compound; symmetry; case; functional; remark; result
infinite-layer CaCuO₂; -; neutral V_Ca, calculated in a cell of 32 atoms; DFT-r2SCAN; -; density of states within about 0.4 eV of the Fermi level 0.257 states/eV per atom
HfOs; R3̄m; (111) biaxial strain, ε∥ = +2%; AM05; -; density of states within about 0.4 eV of the Fermi level 0.161 states/eV per atom
In₂Ga₂P₃Bi; Cm; -; DFT-PBE; -; density of states within about 0.4 eV of the Fermi level 0.103 states/eV per atom
BaSrHf₂Pt₄Bi₄; R3m; -; r²SCAN+rVV10; -; density of states within about 0.4 eV of the Fermi level 0.244 states/eV per atom
Zr₂InC MAX phase; P6₃/mmc; Al_In, site fraction 1/8; DFT (LDA); -; density of states within about 0.4 eV of the Fermi level 0.338 states/eV per atom
Li₃Al₂; R3̄m; Pb_Al, site fraction 1/14; DFT-PBEsol; -; density of states within about 0.4 eV of the Fermi level 0.186 states/eV per atom
LaRu₄P₁₂; Im3̄; -; DFT-r2SCAN; -; density of states within about 0.4 eV of the Fermi level 0.217 states/eV per atom
KAu4Sn2; I4/mcm; neutral Sn vacancy, 28-atom cell; r²SCAN+rVV10; -; density of states within about 0.4 eV of the Fermi level 0.322 states/eV per atom
Ta₄NbC₅; R3̄m; -; DFT-PBEsol; -; density of states within about 0.4 eV of the Fermi level 0.329 states/eV per atom
LiSr4Mg; I422; -; PW91; -; density of states within about 0.4 eV of the Fermi level 1.130 states/eV per atom
NiCuSi; F4̄3m; -; DFT-r2SCAN; -; density of states within about 0.4 eV of the Fermi level 0.457 states/eV per atom
RuPt₃; Imm2; -; DFT (LDA); -; density of states within about 0.4 eV of the Fermi level 1.477 states/eV per atom
delafossite PtCoO₂; -; -; DFT-PBEsol; doubtful: the average over energy may be far from the value at the Fermi level itself, and can even change the other way; density of states within about 0.4 eV of the Fermi level 0.263 states/eV per atom
NbSe₂ (niobium diselenide); P6₃/mmc; neutral V_Se (site 1 of 2), calculated in a cell of 36 atoms; GFN1-xTB (tight binding); -; density of states within about 0.4 eV of the Fermi level 0.996 states/eV per atom
NbW; Cmmm; neutral Nb vacancy, 32-atom cell; DFT-PBE; -; density of states within about 0.4 eV of the Fermi level 0.733 states/eV per atom
Ta₄BC; P4/mcc; W_Ta, site fraction 1/16; DFT-r2SCAN; doubtful: the cells may differ in a second way, such as a distortion that only some of them made, so their differences needn't come from the stated change; density of states within about 0.4 eV of the Fermi level 0.404 states/eV per atom
FePd₄; R3̄m; Cr_Fe, 14.3% Cr doping; DFT-PBE; -; "density of states within about 0.4 eV of the Fermi level 1.198 states/eV per atom; spin polarisation near the Fermi level -9.79 %; net spin moment of the cell 25.2 μB; largest spin moment on one atom 3.047 μB"
WN (tungsten mononitride); P6₃/mmc; neutral V_W (site 2 of 2), calculated in a cell of 32 atoms; DFT-PBEsol; -; density of states within about 0.4 eV of the Fermi level 0.316 states/eV per atom
W₃Ge₂Si₄; Fmm2; -; DFT (LDA); -; density of states within about 0.4 eV of the Fermi level 0.178 states/eV per atom
CsK₃; Fm3̄m; -; DFT-r2SCAN; -; "density of states within about 0.4 eV of the Fermi level 0.830 states/eV per atom; energy of mixing from Cs and K in the Im-3m structure 8.184 meV/atom"
α-molybdenum diboride; P6/mmm; O_B, site fraction 1/16; optB88-vdW; -; density of states within about 0.4 eV of the Fermi level 0.466 states/eV per atom
GaAlNAs; P3m1; -; PBE+D3(BJ); doubtful; density of states within about 0.4 eV of the Fermi level 0.117 states/eV per atom
LaRh2B2C; I4/mmm; Ce substituting for La, 1 in 5; DFT-PBEsol; -; density of states within about 0.4 eV of the Fermi level 0.470 states/eV per atom
WMo₄; C2/m; Ta_Mo (next to 6 Mo and 2 W), 6.25% Ta doping; DFT-PBE; -; density of states within about 0.4 eV of the Fermi level 0.557 states/eV per atom
Sn₂S₂SeTe; P3m1; -0.75% biaxial strain in the (0001) plane, indexed on the ordered cell; revPBE+D3(BJ); -; density of states within about 0.4 eV of the Fermi level 0.278 states/eV per atom
CrN; I4/mmm; O substituting for N, 1 in 16; AM05; doubtful; "density of states within about 0.4 eV of the Fermi level 0.693 states/eV per atom; spin polarisation near the Fermi level 0.77 %"
Pd₅NiTe₆; P3̄m1; Bi_Te (site 2 of 3), 5.56% Bi doping; DFT-PBE; -; density of states within about 0.4 eV of the Fermi level 0.559 states/eV per atom
PtCoCu₂Al₄; Pmm2; -; WC; -; density of states within about 0.4 eV of the Fermi level 0.336 states/eV per atom
Si₂CGe; Pmm2; -; DFT (LDA); -; density of states within about 0.4 eV of the Fermi level 0.188 states/eV per atom
PdAu₂Ag₂Sb; P4̄m2; -; DFT-PBE; -; density of states within about 0.4 eV of the Fermi level 0.397 states/eV per atom
CaPdPb; P6̄2m; Au_Pd (next to 3 Ca and 6 Pb), 16.7% Au doping; DFT-PBE; -; density of states within about 0.4 eV of the Fermi level 0.453 states/eV per atom
Ti₄CN₃; Pm3̄m; O_C, site fraction 1/4; DFT-PBEsol; -; density of states within about 0.4 eV of the Fermi level 0.389 states/eV per atom